Computed values

Task: estimate the r²SCAN result for La6SbPO6 (Cm).
Answer: electron effective mass 0.77 electron masses

Q: What does r2SCAN+D4 give for monoclinic C$_{10}$H$_{2}$I$_{2}$O$_{2}$S$_{2}$ (P2$_{1}$/c, monoclinic) (at p = 4.5 GPa) (remark: doubtful)?
A: The electron effective mass is 2.57 electron masses.

Q: What does PBEsol give for tetragonal Zn$_{4}$MnSe$_{4}$Te (I-4, tetragonal)?
A: The electron effective mass is 0.08 electron masses.

Task: estimate the r²SCAN result for In2Ga5P7 (R3m) (+1.5% uniaxial strain along [0001]).
Answer: electron effective mass 0.12 electron masses

Q: What does r2SCAN+rVV10 give for CdGeIn2O5 (P3m1) (on the lattice of CdGeGa2O5)?
A: The electron effective mass is 0.23 electron masses.

Task: estimate the HISS result for Pb2CdSnS4 (R-3m) (remark: doubtful).
Answer: electron effective mass 0.20 electron masses

Task: estimate the AM05 result for orthorhombic KAgO$_{2}$ (Pmmm, orthorhombic).
Answer: electron effective mass 0.73 electron masses

Task: estimate the vdW-DF result for hexagonal SrNiO3 (P63/mmc) (at 9 GPa).
Answer: electron effective mass 1.29 electron masses

Task: estimate the r2SCAN+rVV10 result for rhombohedral MnCoF$_{6}$ (R-3, rhombohedral).
Answer: electron effective mass 4.77 electron masses

Q: What does rVV10 give for monoclinic C$_{10}$F$_{8}$ (P2$_{1}$/c, monoclinic)?
A: The electron effective mass is 6.62 electron masses.

Q: What does WC give for Sr2HfPtO6 (Fm-3m) (remark: doubtful)?
A: The electron effective mass is 0.47 electron masses.

Task: estimate the BLYP+D3 result for monoclinic C$_{3}$H$_{9}$ClSi (P2$_{1}$/m, monoclinic) (at p = 1 GPa).
Answer: electron effective mass 0.57 electron masses